Calculated properties

According to transition-state theory on optB88-vdW//r2SCAN+rVV10, bis(ethylbenzene)molybdenum adsorbed on a full inhibitor layer of (dimethylamino)trimethylsilane (bound by SiMe3(NMe2) + H* → SiC3H9* + C2H7N; 2.8 per nm²), less one molecule per cell, on a-SiO$_{2}$ with an OH site density of 4.1 sites/nm² (1.45 nm² supercell) (remark: not checked against measurements; one patch of a glass that a learned potential made; the slab has a lower form; with estimated vibrations) has an Arrhenius E$_{a}$ for molecular desorption at 250 °C of 1.06 eV, a log10 of the rate constant for non-dissociative desorption in s⁻¹ at 150 °C of 5.8, a log10 of the rate constant for non-dissociative desorption in s⁻¹ at 250 °C of 8.3 and a log10 of the rate constant for non-dissociative desorption in s⁻¹ at 350 °C of 9.9.

According to transition-state theory on r2SCAN+rVV10, HCOOH adsorbed on clean (110) surface of molybdenum (1.12 nm² supercell) has an Arrhenius E$_{a}$ for molecular desorption at 250 °C of 1.89 eV, a log₁₀ of the Arrhenius prefactor for desorption of the intact molecule, in s⁻¹, at 250 °C of 18.1, a log10 of the rate constant for non-dissociative desorption in s⁻¹ at 150 °C of -4.4, a log10 of the rate constant for non-dissociative desorption in s⁻¹ at 250 °C of -0.1, a log10 of the rate constant for non-dissociative desorption in s⁻¹ at 350 °C of 2.8 and a log10 of the rate constant for non-dissociative desorption in s⁻¹ at 450 °C of 4.9.